crystal & case & functional & remark & log10 of the prefactor of molecular desorption in s⁻¹ (250 °C) & log10 of the rate constant of molecular desorption in s⁻¹ (250 °C) & log10 of the rate constant of molecular desorption in s⁻¹ (350 °C) & log10 of the rate constant of molecular desorption in s⁻¹ (450 °C) \\
\hline
amorphous Ta2O5 with 4.7 OH per nm² & H2 adsorbed on a full inhibitor layer of acetic acid (bound by AcOH + OH* → C2H3O2* + H2O; 3.9 per nm²), 1.27 nm² cell & transition-state theory on r²SCAN+rVV10 & this method missed its lab check on layers' densities and losses; one patch of a glass that a learned potential made; the reference surface relaxed to a lower form; the slab has a lower form & 12.8 & 13.0 & 12.9 & 12.9 \\